{"formula": "petedunnite (CaZnSi2O6)", "sg": "C2/c", "case": "(110) surface, on: cation", "xc": "r2SCAN meta-GGA", "E_ads(NH₃) on a metal or metalloid ion [eV]": -1.18}
{"formula": "rhombohedral FeIr(BO₃)₂(0001) slab", "sg": "R3̄, rhombohedral", "case": "on: cation", "xc": "r²SCAN+U", "E_ads(NH₃) on a metal or metalloid ion [eV]": -1.13}
{"formula": "rhombohedral MnHf(BO₃)₂(101̄4) slab", "sg": "R3̄, rhombohedral", "case": "on: cation", "xc": "r²SCAN+U", "E_ads(NH₃) on a metal or metalloid ion [eV]": -1.65}
{"formula": "orthorhombic MnGeO₄(010) slab", "sg": "Cmmm, orthorhombic", "case": "on: cation", "xc": "r2SCAN meta-GGA", "E_ads(NH₃) on a metal or metalloid ion [eV]": -1.43}
{"formula": "Ce8Pt2HfO20", "sg": "C2", "case": "(510) surface, on: cation", "xc": "r²SCAN+U", "E_ads(NH₃) on a metal or metalloid ion [eV]": -2.31}
{"formula": "Ta2O5", "sg": "Pnma", "case": "(010) surface, on: cation", "xc": "r2SCAN meta-GGA", "E_ads(NH₃) on a metal or metalloid ion [eV]": -1.31}
{"formula": "orthorhombic VSbO₅(010) slab", "sg": "Pnma, orthorhombic", "xc": "r²SCAN+U", "E_ads(NH₃) on a metal or metalloid ion [eV]": -1.60}
{"formula": "orthorhombic Hg₂GeO₄(010) slab", "sg": "Fddd, orthorhombic", "case": "on: cation", "xc": "r2SCAN meta-GGA", "remark": "with the NH3 split", "E_ads(NH₃) on a metal or metalloid ion [eV]": -1.28}